First-principles data

* CF2 adsorbate on a substrate-free MoSe2 monolayer, molecular adsorption, coverage 0.66 nm⁻²: r²SCAN+rVV10 (remark: not checked against measurements) adsorption energy (negative if bound) -0.19 eV
* 4H-SiC [P6_3mc, hexagonal], Cl-on-C substitution paired with a Ti-on-Si substitution, lowest-energy configuration for each charge state: r²SCAN (remark: not checked against measurements) relaxation volume (charge +3, Fermi level at the valence band top) 14.9 Å³, relaxation volume (charge +3, Fermi level at the conduction band bottom) 16.0 Å³, slope of the formation energy with tensile biaxial strain in the (001) plane (charge +3, Fermi level at the valence band top) -624 meV/%, slope of the formation energy with tensile strain under uniaxial stress along [100] (charge +3, Fermi level at the valence band top) -249 meV/%
* hydroxyl-covered monoclinic ZrO2(-111) with a bridging OH density of 4.5 × 10¹⁴ cm⁻², Cl atom (bonded to Zr of the surface; accepting 2 H bonds from O) of reacted SOCl2 (split into OS (on O and Zr), HCl (with H from the slab, on Zr) and Cl (on Zr)), adsorbed at an areal density of 0.75/nm²: r²SCAN on r²SCAN+rVV10 geometries (remark: other products may be lower) Bader charge of Cl (ground state) -0.73 e, Bader charge of Cl (with the core hole, counting its charge) 0.02 e, adsorbate's gain of Bader electrons with the core hole (which overstates the charge transfer) 0.23
* rutile (TiO2), Ru-on-Ti substitution, charge +2, spin 1, about C2 symmetry, nucleus: Ru with 6 O at 1.80 to 2.07 Å, part of the defect and with the most spin: PBEsol on HSE06 geometries (remark: transition-metal guests' couplings missed their lab check; the orbital term is left out, and may be large) isotropic ¹⁰¹Ru hyperfine coupling a 43.8 MHz, axial ¹⁰¹Ru hyperfine coupling b (A∥ = a + 2b) -13.9 MHz
* the reaction RuOF4* → RuF4* + O* on Ru(0001) precovered with 5.9 CH3 per nm², 1.02 nm² cell: rev-vdW-DF2 (remark: this method missed its lab check on clean surfaces' barriers; any barrier to entering the layer is left out) energy of the transition state relative to the gas-phase reactant -4.16 eV
* OH/H-terminated Ge(100)-(2×1) (one of each per dimer, all OH on the same side of the dimer row), surface O atom (bonded to H, and to Zn of the adsorbate; 0.7 Å below the adsorbate-free surface's top heavy atom) beside reacted ZnEt2 (split into C2H6OZn (with OH from the slab, on O) and C2H5 (on Ge)), adsorbed at an areal density of 0.78/nm²: r²SCAN on r²SCAN+rVV10 geometries (remark: other products may be lower) Bader charge of O (ground state) -1.28 e, Bader charge of O (with the core hole, counting its charge) -1.01 e
* a 4-atom Re cluster on α-cristobalite SiO2(101) with 2.4 OSiMe3 and 2.4 OH per nm², lowest form found, unreacted with the surface: rev-vdW-DF2 (remark: the same calculation in r2SCAN+rVV10 missed its lab check; may include a change of the surface itself; an atom lies within the surface; rests on an intact structure that is metastable against reacting with the surface) energy per atom relative to the bulk metal 4.22 eV, binding energy per atom against free atoms (positive if bound) 3.86 eV, energy to split into adsorbed clusters of 2 and 2 atoms 4.97 eV
* monoclinic HfO2 [P21/c], Y on Hf's site next to interstitial H, net spin 1 μB at charge +1 and 0 μB at charge 0: HISS (remark: the host itself traps this carrier about as well; this method missed its lab check) transition level above valence band (+1/0) 0.81 eV, transition level below conduction band (+1/0) 5.77 eV